tetragonal Tm3As2S3 (I4/mmm, tetragonal) by r²SCAN+rVV10 (remark: 4f moments left out) => magnetic moment 0.0 μB/atom
orthorhombic Sr2Rh5B4 (Cmmm, orthorhombic) by DFT-PBEsol => magnetic moment 0.0 μB/atom
orthorhombic CdNpO4 (Cmmm, orthorhombic) by r²SCAN+U => magnetic moment 0.0 μB/atom
cubic Sr2AuP (Fm-3m, cubic) by r²SCAN+rVV10 => magnetic moment 0.0 μB/atom